Simulation summary

CaSbO2I (P21/m) by r2SCAN meta-GGA => volumetric mass density 4.79 g/cm^3, formation energy with respect to competing phases 39 meV atom⁻¹, cohesive energy Ec 4.30 eV per atom
Ge: germanium with 1 O, 2 P and 1 H added, and 2 Ge removed, in charge state +1, structure 00e18d by PBEsol => energy relative to the starting structure 0.59 eV
Mg3V5B12 (P-6m2) by r2SCAN meta-GGA => weighted surface energy of the Wulff shape 1.48 J m⁻², surface area fraction of the dominant form on the equilibrium crystal shape 60 %, flatness of the equilibrium crystal shape 3.22, Wulff shape elongation 1
(131) BaPd2Si surface (#63) by r2SCAN meta-GGA => electron work function 3.16 eV
D in Rh–1000 ppm Ir at 175 °C by PBE with harmonic solubility and trapping => log10 of the apparent solubility (Sieverts' constant) in mol/m³/Pa^0.5 -3.12
La2MgNiO6 (#148) by r²SCAN+U => volumetric mass density 6.65 g/cm^3, formation energy with respect to competing phases -9 meV atom⁻¹
Zr2PbC (P63/mmc) by r²SCAN+rVV10 => formation enthalpy -0.82 eV per atom
ThNCl (P4/nmm) by r²SCAN+rVV10 => atomic volume 19.2 Å^3/atom
defect chalcopyrite CdIn2Se4 (I-4) by r²SCAN+rVV10 => magnetic moment 0.00 μ_B/atom
(331) Nb2WTc surface (#225) by r²SCAN+rVV10 => E_surf 3.47 J m⁻²
KRaBaPt (#156) by r²SCAN+rVV10, from the elastic constants => vL (polycrystal) 1.85 km s⁻¹, polycrystalline shear wave velocity vs 0.97 km s⁻¹, θD from the elastic constants Cij 80 K
SrAl2S4 (I422) by r²SCAN+U, at the ground state's structure => estimated depth of the Eu²⁺ 5d level below the conduction band minimum 1.16 eV
KCoO2 (#122) by r²SCAN+U => volumetric mass density 3.65 g/cm^3, formation energy with respect to competing phases 18 meV atom⁻¹; vs expt.: KCoO2 (tetragonal, P4/nmm): density = 3.65 g/cm³ (powder, directly measured, not X-ray density)
Pd5CdSe (#123) by r2SCAN meta-GGA => formation enthalpy -0.32 eV per atom
Gd3O4Br (#123) by r2SCAN meta-GGA => volumetric mass density 7.20 g/cm^3, formation energy with respect to competing phases 105 meV atom⁻¹, cohesive energy Ec 6.51 eV per atom
NaBaHTe (P-6m2) by HSE06 hybrid DFT => calculated bandgap energy 2.51 eV